DFT results

Crystal	System	Theory	Remark	Work function of the uncoated surface [eV]
pristine Al(111)	ordered monolayer of the sulfonic acid C8H18O3S (R-SO3H → RSO3* + ½ H2, R = octyl), 4.15 molecules per nm², 2 per cell	rev-vdW-DF2	not checked against measurements	4.23